Cu2ZnSiTe4 (I-4) by r²SCAN => bulk modulus 56 GPa
YGa3N4 (Cm) by r²SCAN => bulk modulus 158 GPa
wurtzite CdS (P63mc) by r²SCAN => bulk modulus 60 GPa [experiment: bulk modulus 62 GPa (wurtzite, 298 K)]
BaV8O16 (P-1) by r2SCAN+U => bulk modulus 143 GPa
AgIr(SO4)2 (C2/m) by r2SCAN+rVV10 => bulk modulus 65 GPa
InSiAs (Imm2) by r2SCAN+rVV10 => bulk modulus 68 GPa
TiIn (P4/mmm) by r²SCAN => bulk modulus 94 GPa
Ba2SiSe3S (P21/m) by r2SCAN+rVV10 => bulk modulus 30 GPa
ZnC5PO3NH6Cl2 (P21/c) by r2SCAN+D4 => bulk modulus 15 GPa
ScMoSi (Pnma) by r²SCAN => bulk modulus 150 GPa
C15b ZrCu5 by r²SCAN => bulk modulus 156 GPa
Zr3Te2S4 (P3m1) by r2SCAN+rVV10 => bulk modulus 33 GPa
Fe6Ga2Al (C2/m) by r²SCAN => bulk modulus 144 GPa
Hg2Cd3SeS4 (Imm2) by r²SCAN => bulk modulus 58 GPa
Er3Co2Ga4 (P-6) by r²SCAN => bulk modulus 96 GPa
Ti4NbCo5 (P4/mmm) by GGA-PBEsol => bulk modulus 193 GPa
Sc4TaN5 (I4/m) by r²SCAN => bulk modulus 242 GPa
TiAlSi (Cmcm) by r²SCAN => bulk modulus 128 GPa
BaSeF (Cmce) by r2SCAN+rVV10 => bulk modulus 50 GPa
YMnFeO5 (Pbam) by r2SCAN+U => bulk modulus 183 GPa
Y3Ni6Al2 (Im-3m) by r²SCAN => bulk modulus 110 GPa
CoSeO3·H2O (P21/c) by r2SCAN+U+rVV10 => bulk modulus 35 GPa
Hf3Cu4Si2 (P-62m) by r²SCAN => bulk modulus 160 GPa
Cu2SiS3 (Cmc21) by r2SCAN+rVV10 => bulk modulus 92 GPa
LaCu7O12 (Im-3) by r2SCAN+U => bulk modulus 198 GPa
MgHgSi2As4 (I-4) by r2SCAN+rVV10 => bulk modulus 69 GPa
BaCoF4 (Cmc21) by r²SCAN => bulk modulus 61 GPa
LiMgPO4 (Cmcm) by r²SCAN => bulk modulus 118 GPa
Ba4SrO5 (I4/m) by r²SCAN => bulk modulus 78 GPa
Li2MnGeO4 (Pmn21) by r2SCAN+U => bulk modulus 88 GPa
KClO4 (Pnma) by r²SCAN => bulk modulus 22 GPa [experiment: bulk modulus 19.3 GPa]
Cd3MnTe4 (Pmm2) by r²SCAN => bulk modulus 40 GPa